Calculated properties

We ran DFT-PBEsol on the hcp Ru(0001) / C40 VSi2(0001) junction (stacking listed from the bottom, 3:1 coincidence supercell, up to 1.7% strain, close-packed rows aligned) (remark: the same calculation in r2SCAN missed its lab check; an idealized interface) and found that its work of adhesion (between the lower Ru and the upper VSi2) is 5.29 J/m². We ran hybrid DFT (HSE06) on N on O's site next to P on Si's site in α-quartz SiO2 (space group P3221) (in its lowest form at each charge) (remark: the supercell may bias an open shell's anisotropy; not checked against measurements) and found that its slope of the formation energy with tensile biaxial strain in the (001) plane (charge +1, Fermi level at the valence band top) is 42 meV/%, its slope of the formation energy with tensile strain under uniaxial stress along [100] (charge +1, Fermi level at the valence band top, minimum over orientations) is 5 meV/% and its slope of the formation energy with tensile strain under uniaxial stress along [100] (charge +1, Fermi level at the valence band top, maximum over orientations) is 37 meV/%. When the aqueous conversion of [GaCl2(OH)(H2O)2] (trigonal bipyramidal, singlet) to [GaCl2(OH)(H2O)] (tetrahedral, singlet) (mass-balanced with liquid-phase water) is calculated with PBE0-D3(BJ)/SMD//B3LYP-D4 with no outer waters (remark: not checked against measurements), the standard Gibbs energy change at 25 °C is -11.6 kJ/mol. When an O atom (bonded to 1 Ga and 2 Zn; 2.46 Å from the defect) at interstitial H (charge -1; as H on metal; nearest metals Ga at 1.5 Å, Ga at 2.3 Å, Zn at 2.5 Å, Zn at 3.0 Å and Ga at 3.1 Å) in amorphous In-Ga-Zn oxide (In:Ga:Zn = 1:1:4) is calculated with LAK on r²SCAN geometries (remark: such values missed their lab check; a learned potential made the glass; usually not the lowest form at this charge; the sign means little, as η is near 1), the quadrupole coupling C_Q of ¹⁷O is 3.53 MHz. When a C atom (bonded to O and Co, and to Rh of the surface; one of 2 alike) of intact adsorbed dicobalt hexacarbonyl tert-butylacetylene on bare Rh(111) (coverage 1.01 per nm²) is calculated with PBEsol ΔSCF on r²SCAN+rVV10 geometries (remark: its lab check passed, but had no case like this; at best metastable, as a reacted form is lower), the core-level C 1s binding energy (from the Fermi level, calibrated to one measured line) is 285.66 eV. We ran r²SCAN-D4/SMD//B3LYP-D4 on the aqueous reaction H2O + H10OSi5 (SMILES O[SiH]1[SiH2][SiH2][SiH2][SiH2]1) → SiH(OH)2(SiH2SiH2SiH2SiH3) (pure water as a continuum only, non-dissociated solutes at 1 mol/L) (remark: checked against only a few measurements) and found that its Gibbs energy of reaction at 25 °C is -83.0 kJ/mol. When a Zn atom (bonded to 4 O; 3.62 Å from the defect) at interstitial H (charge -1; as H on metal; nearest metals Zn at 1.8 Å, In at 1.9 Å, Zn at 2.9 Å, Ga at 3.0 Å and Zn at 3.2 Å) in amorphous oxide with a metal composition of In:Ga:Zn = 1:1:2 is calculated with HSE06 on r²SCAN geometries (remark: such values missed their lab check; a learned potential made the glass; usually not the lowest form at this charge), the quadrupole coupling C_Q of ⁶⁷Zn is 27.7 MHz. We ran rev-vdW-DF2//r²SCAN+rVV10 on the reaction MoCl5 → MoCl5* (between the inhibitors) at a full inhibitor layer of butylphosphonic acid (bound by BuPO3H2 → PC4H10O3* + H*; 3.8 per nm²) on bare (001) face of TiSi<sub>2</sub> in the C54 structure (Strukturbericht notation) (1.57 nm² surface unit cell) (remark: not checked against measurements; the slab has a lower form; the top may be a constrained point on the way into the layer) and found that its transition-state energy (relative to the separated reactants) is -1.24 eV. When Mo(CO)6 adsorbed on a full inhibitor layer of 1,2,4-triazole (bound by triazole + NH2* → C2H2N3* + NH3; 3.4 per nm²) on amorphous Si3N4 with 4.3 NH2 and 4.3 NH per nm² (1.16 nm² cell) is calculated with rev-vdW-DF2//r²SCAN+rVV10 (remark: not checked against measurements; one patch of a glass that a learned potential made; the slab has a lower form), the molecular adsorption energy (negative if bound) is -0.53 eV. We ran RPBE on r²SCAN+rVV10 geometries on one Pd atom on suspended single-layer 1T-PtSe<sub>2</sub> with a closest-spaced pair of V_Se, one per face (remark: the same calculation in r2SCAN+rVV10 missed its lab check) and found that its binding energy (at its deepest site, against the free atom, positive if bound) is 3.29 eV, its energy relative to the free atom (at the transition state for passing through) is -1.28 eV, its energy relative to an adatom on the pristine sheet (at its deepest site) is -1.57 eV and its energy relative to an adatom on the pristine sheet (at the transition state for passing through) is 0.45 eV. We ran CCSD(T)//ωB97X-D3(BJ) on TiBr<sub>4</sub> + SiCl<sub>2</sub> → Ti(SiBrCl<sub>2</sub>)Br<sub>3</sub> (insertion, gas phase) (remark: the same calculation in ωB97M-V missed its lab check on transition metals' reaction enthalpies) and found that its reaction enthalpy at 298 K is -71.5 kJ/mol. When the Ru_Cu–Cl_Cu defect pair in copper (Cu) (space group No. 225) (supercell of 108 sites, pair distance 4.49 Å, ideal sites 4.37 Å apart, 2 shared host neighbours) is calculated with DFT (r2SCAN), the shortest Cl-Cu distance is 2.53 Å and the displacement of Cl off the lattice site is 0.12 Å. We ran ωB97M-V/SMD//B3LYP-D4 on the aq. reaction producing SiF(OH)(PH<sub>2</sub>)(SiH<sub>3</sub>) + H<sub>2</sub> from HF + SiH(OH)(PH<sub>2</sub>)(SiH<sub>3</sub>) (pure water as a continuum only, non-dissociated solutes at 1 mol/L) (remark: checked against only a few measurements; the continuum hydrates HF too weakly) and found that its Gibbs energy of reaction at 25 °C is -114.3 kJ/mol and its electronic energy of reaction is -110.0 kJ/mol. When an In atom (bonded to 6 O; 3.98 Å from the defect) at an O vacancy holding two H (charge 0; as two H on metals; the missing O was bonded to 2 In and 2 Zn; nearest metals Zn at 1.9 Å, In at 2.1 Å, In at 2.2 Å, Zn at 3.0 Å and Zn at 3.3 Å) in amorphous In-Zn oxide (In:Zn = 1:2) is calculated with LAK on r²SCAN geometries (remark: such values missed their lab check, which had only other elements; a learned potential made the glass), the quadrupole coupling C_Q of ¹¹⁵In is -56 MHz. We ran harmonic transition-state theory on RPBE//rev-vdW-DF2 on splitting of Al(CH2CHCH2)Cl2* into AlCl2* + CH2CHCH2* on the mixed aluminum/rhodium-terminated RhAl(110) surface and found that its log10 of the forward rate constant in s⁻¹ (200 °C) is 9.1, its log10 of the forward rate constant in s⁻¹ (300 °C) is 9.7, its log10 of the forward rate constant in s⁻¹ (400 °C) is 10.2, its log10 of the backward rate constant in s⁻¹ (300 °C, per site at unit coverages) is 5.2 and its log10 of the reaction probability per collision from the gas (300 °C) is -0.4. When the gas-phase dissociative ionization e⁻ + AcOtBu → OtBu⁺ (rearranged) + CH3CO + 2 e⁻ (parent molecule: tert-butyl acetate) is calculated with B2GP-PLYP-D3(BJ)//ωB97X-D3(BJ) (remark: this method's mean absolute error is over its lab check's limit), the thermochemical threshold energy at 0 K is 9.98 eV. When a free-standing HfO<sub>2</sub> slab (parent phase: monoclinic P21/c, orientation: (011), cation layers: 5) (before adsorption) is calculated with HSE06 on r²SCAN+rVV10 geometries (remark: not checked against measurements; the k-mesh can miss a band edge), the electron affinity (from the bulk band edge, face with the higher vacuum level) is 2.05 eV and the electron affinity (from the bulk band edge, face with the lower vacuum level) is 1.44 eV. When the gas-phase dissociation GaMe2 → GaMe + CH3 is calculated with CCSD(T)//ωB97X-D3(BJ) (remark: not checked against measurements), the bond dissociation energy at 0 K is 1.35 eV. When the reaction SiBr2I* → SiBrI* + Br* on Si-terminated HfSi(210) (axes b < c < a) is calculated with harmonic transition-state theory on optB88-vdW//rev-vdW-DF2 (remark: the same calculation in rev-vdW-DF2 missed its lab check on barriers), the log10 of the forward rate constant in s⁻¹ (200 °C) is 12.0, the log10 of the forward rate constant in s⁻¹ (300 °C) is 12.1, the log10 of the forward rate constant in s⁻¹ (400 °C) is 12.2 and the log10 of the backward rate constant in s⁻¹ (300 °C, per site at unit coverages) is 7.8. We ran DFT-PBEsol on a 4-atom W cluster on Ti(0001) (lowest form found, unreacted with the surface) (remark: the same calculation in r2SCAN+rVV10 missed its lab check; includes a change of the slab's own moment; rests on an intact structure that is metastable against reacting with the surface; the program warned about an electronic state; the slab's magnetism may be an artefact) and found that its energy to detach one atom as an isolated adatom is 1.28 eV. When Lu-doped layered hexagonal GaN (33.3% of cation sites, layers held flat) (stress-free, Ga<sub>32</sub>Lu<sub>16</sub>N<sub>48</sub> SQS supercell, one configuration) is calculated with HSE06 on r²SCAN+rVV10 geometries (remark: not checked against measurements), the highest filled level relative to the wurtzite phase's (aligned at the anions) is 0.88 eV and the lowest empty level relative to the wurtzite phase's (aligned at the anions) is -0.06 eV. We ran rev-vdW-DF2 on Al(N(CH<sub>3</sub>)<sub>2</sub>)* + H* → Al* + HN(CH<sub>3</sub>)<sub>2</sub>* on Al/Sc-terminated Al<sub>3</sub>Sc(111) (remark: this method puts whole depositions too far uphill) and found that its reaction energy (each species adsorbed separately) is 0.07 eV. When a Ga atom (bonded to 4 O; 3.94 Å from the defect) at interstitial H (charge -1; as a hydroxyl; nearest metals Ga at 2.5 Å, Ga at 2.5 Å, Zn at 2.6 Å, Zn at 2.7 Å and Ga at 3.1 Å) in amorphous Ga-Zn mixed oxide with a molar Ga-to-Zn ratio of 2:1 is calculated with HSE06 on r²SCAN geometries (remark: such values missed their lab check; a learned potential made the glass; metals trap two of the electrons, and in HSE06 such forms are almost never as stable as charge +1; includes a lasting rearrangement of the glass; the sign means little, as η is near 1), the quadrupole coupling C_Q of ⁷¹Ga is 21.5 MHz. We ran optB88-vdW//rev-vdW-DF2 on the reaction Ni(dmap)* + H* → Ni* + Hdmap* on Ni/Si-terminated NiSi(111) (Hdmap: 1-dimethylamino-2-propanol, dmap: 1-dimethylamino-2-propoxide) (remark: the same calculation in rev-vdW-DF2 missed its lab check; the saddle is only one stage's, and another may be higher; a much lower path may exist; DFT didn't follow the whole path) and found that its activation barrier from the separately adsorbed reactants is 2.50 eV. When the reaction CH3C* + O* → CH2C* + OH* on Mo(110) is calculated with harmonic transition-state theory on RPBE//rev-vdW-DF2, the log10 of the forward rate constant in s⁻¹ (200 °C, per site at unit coverages) is -4.9, the log10 of the forward rate constant in s⁻¹ (300 °C, per site at unit coverages) is -1.9, the log10 of the forward rate constant in s⁻¹ (400 °C, per site at unit coverages) is 0.2 and the log10 of the backward rate constant in s⁻¹ (300 °C, per site at unit coverages) is 8.9. When an inhibitor layer of (diethylamino)trimethylsilane (bound by SiMe3(NEt2) → SiC7H18N* + ½ H2) on bare Ru(0001) (1.57 nm² cell) is calculated with r²SCAN+rVV10 (remark: this method missed its lab check on layers' densities and losses), the reaction energy per added molecule (from 1.3 to 1.9 per nm²) is -1.08 eV and the reaction energy per added molecule (from 1.9 to 2.5 per nm²) is 0.21 eV. When polar orthorhombic (Pca21) ZrO2 with Ce on 12.5% of the cation sites, with the dopants clustered on neighbouring sites (stress-free, Zr28Ce4O64 cell) is calculated with r²SCAN+rVV10, the density is 6.160 g/cm³ and the effective polar phonon frequency is 286 cm-1. We ran DD-PBE0 on r²SCAN+rVV10 geometries on Ruddlesden-Popper Sr4Ti3O10 with 2 La for Sr and 2 Al for Ti in 2 formula units (lowest arrangement found, stress-free, space group C2) (remark: not checked against measurements) and found that its calculated band gap is 3.7 eV. We ran r²SCAN+rVV10 on wurtzite GaN with 8.33% Gd on the cation sublattice ((0001) epitaxial film, -1% biaxial strain, alloy modeled by one Ga<sub>44</sub>Gd<sub>4</sub>N<sub>48</sub> SQS, polarization reversal of 48 formula units along the lowest path found without constraints) (remark: not checked against measurements) and found that its switching barrier is 102.4 meV per formula unit. When rock-salt MgO with 1 Be for Mg in 16 formula units ((001) film clamped to the lattice of VN, space group Cm, pseudocubic axes a ≤ b, single domain at 0 K and fixed strain) is calculated with r²SCAN+rVV10 with PBEsol's Born charges and ε∞ (remark: this method missed its lab check; r2SCAN+rVV10 misses the rise in permittivity seen in real (Be,Mg)O films), the lowest principal static permittivity is 8.67, the middle principal static permittivity is 9.39 and the highest principal static permittivity is 11.8. When a freestanding 1.12-nm-thick (10-10)-oriented thin film of molybdenum monophosphide (MoP) (space group No. 187) (8-atomic-layer slab with inequivalent surfaces, ordered Cl overlayer adsorbed on the P-terminated top at a coverage of 9.7 atoms nm⁻², current in the [1-210] direction at 300 K) is calculated with DFT (r2SCAN) (remark: not checked against measurements; the adsorbed atoms are so close that they probably repel and overlap), the ballistic conductance per width is 7.54 G₀/nm, the ballistic conductance per cross-sectional area is 0.521 ×10¹⁵ S/m², the ratio to the bulk's ballistic conductance per area is 0.869, the ratio to the bulk's conductivity (at the same constant relaxation time) is 0.593 and the ratio to the clean film's ballistic conductance (along the same crystal direction) is 0.941. We ran HSE06 (partly with r²SCAN force constants) + T-matrix and Boltzmann transport on Ge incorporated on the Ga sublattice (Ge<sub>Ga</sub>) in gallium monoarsenide (GaAs) (+1 charge state, excluding phonon scattering by free carriers) (remark: the same calculation in r2SCAN missed its lab check on dopants that give free carriers; the defect's scattering is probably a little low) and found that its lattice thermal conductivity at 300 K (1e17 defects/cm³) is 46.2 W/(m K), its lattice thermal conductivity at 300 K (1e18 defects/cm³) is 46.2 W/(m K), its lattice thermal conductivity at 300 K (1e19 defects/cm³) is 45.9 W/(m K), its lattice thermal conductivity at 300 K (1e20 defects/cm³) is 43.5 W/(m K) and its lattice thermal conductivity at 300 K (1e21 defects/cm³) is 33.2 W/(m K).